When cubic Co1 Hf1 Rh1 Ti1 (F-43m, #216) is calculated with r²SCAN, the ΔHf is -0.58 eV atom⁻¹.